Calculated properties

We ran DFT-PBEsol on tetragonal zircon BiVO₄(1 1 0) [I4₁/amd] (thickness t = 10.3 Å) and found that its ionization potential is 7.7 eV.
We ran DFT-PBE on In₃Ga₂P₂As₃(112̄0) [R3m] (thickness t = 8.4 Å) and found that its ionization potential is 5.1 eV.